Calculated properties

Compound	Symmetry	Case	Method	Formation enthalpy [eV]
In3GaPSb3	P1	neutral antisite gallium on the antimony sublattice (Ga_Sb) (next to 4 In), 32 atoms per supercell, pure elements as reference	MACE-MPA-0+D3(BJ) (machine-learned potential)	0.70
HfZr6In	P4/mmm	neutral interstitial indium (In_i), 32 atoms per supercell, pure elements as reference	PBEsol	2.45